{"compound": "Cs2ZnBr4", "space_group": "Pnma", "method": "r2SCAN+rVV10", "energy spacing of the two uppermost valence bands [eV]": 0.00}
{"compound": "NaP4N7", "space_group": "Pmn21", "method": "DFT (r2SCAN)", "energy spacing of the two uppermost valence bands [eV]": 0.00}